First-principles data

## Mg2Ir3Ga2 (R-3m, rhombohedral)
r²SCAN results
interband ε2 (0.5 eV): 75
interband ε2 (0.75 eV): 49
interband ε2 (1 eV): 38
interband ε2 (1.25 eV): 28
interband ε2 (1.5 eV): 24
interband ε2 (2 eV): 18

## Y2Sc2C3 (C2/m, monoclinic)
r²SCAN results
states at the Fermi level: 0.11 per eV per atom

## Ac2MnNpO8 (P-1, triclinic)
r2SCAN shifted to the HSE06 gap results
refractive index at 589 nm (at 40° from a): 2.09
refractive index at 589 nm (at 50° from a): 2.34
refractive index at 589 nm (at 24° from c): 2.35

## NbWSeS3 (Pm)
r2SCAN+rVV10 results
band centre from the Fermi level (filled shells, S 3p): -3.33 eV

## Mg2Pt9Cu (P4/mmm, tetragonal)
r²SCAN results
width of hyperbolic range: 0.00 eV
mean interband ε2 from 800 to 2500 nm: 48

## Cs2La2TeS3 (P3m1, trigonal)
r2SCAN+rVV10 results
mean electron mass: 0.64 electron masses

## NaTiBr4 (P2/m)
HSE results
sizes of the largest moments within atomic spheres (Ti): 0.88 μB

## V4InGeN2 (P-6m2)
r²SCAN results
volume: 12.7 Å³ per atom

## RbKPdCl4 (Pmmm)
HSE results
calculated band gap: 3.16 eV

## scandium monotelluride (P4/nmm, tetragonal)
r2SCAN+rVV10 results
bulk modulus: 60 GPa

## HfPd2Zn (Pmmn, orthorhombic)
r²SCAN results
mean Bader charge (Hf): 1.75 e
mean Bader charge (Pd): -0.91 e
mean Bader charge (Zn): 0.06 e

## AgAs2O6 (C2/c, monoclinic)
r²SCAN results
calculated least direct gap slope with log volume: -0.72 eV
log moment slope with log volume: -0.56
hydrostatic bulk modulus: 43.8 GPa

## ordered TiTa0.5Nb0.5 (Cmcm, orthorhombic)
r²SCAN results
energy of formation: 0.06 eV per atom

## BaGaB4O8(OH)·H2O (C2/c, monoclinic)
r²SCAN results
energy above hull: 1 meV/atom
cohesive energy: 5.73 eV/atom
density: 3.34 g/cm³

## K3Pb2PaO6 (P-3m1)
r²SCAN results
energy of formation: -2.24 eV per atom

## Rb2KInF6 (I4/m, tetragonal)
r²SCAN results
electrons per atom (filled shells, Rb 4p): 6.0
band centre from the valence band top (filled shells, Rb 4p): -6.89 eV
electrons per atom (filled shells, K 3p): 6.0
band centre from the valence band top (filled shells, K 3p): -8.93 eV
electrons per atom (filled shells, In 5s): 0.4
band centre from the valence band top (filled shells, In 5s): -3.30 eV

## BaIrTeO6 (P312)
HSE results
sizes of the largest moments within atomic spheres (Ir): 0.48 μB
sizes of the largest moments within atomic spheres (O): 0.11 μB

## Na2GeP2 (Ibam, orthorhombic)
r²SCAN results
distance to the next valence band: 0.38 eV

## LiAgPbBr4 (Imma, orthorhombic)
r2SCAN shifted to the HSE06 gap + SOC results
refractive index at 589 nm (along a): 2.17
refractive index at 589 nm (along b): 2.23
refractive index at 589 nm (along c): 2.20

## ScIr5 (Cmmm, orthorhombic)
r²SCAN results
states at the Fermi level: 0.82 per eV per atom

## TiPt4Al3 (Pmma, orthorhombic)
r²SCAN results
colour CIELAB (L*): 78
colour CIELAB (a*): 0.00
colour CIELAB (b*): 3
colour CIELAB (C*): 3

## NaCr3Se3 (P63/m, hexagonal)
r²SCAN results
quadrupole coupling size (Cr): 9.64 MHz
highest NQR line (Cr): 5.48 MHz
field gradient Vzz (Se): -6.11 ×10²¹ V/m²
field gradient's asymmetry (Se): 0.30

## Mg5Ag2In (I4/mcm)
r²SCAN results
interband ε2 (3 eV): 4.2
interband ε2 (5 eV): 0.98

## VSi2O6 (Pbca, orthorhombic)
r2SCAN+U results
magnetisation: 0.11 T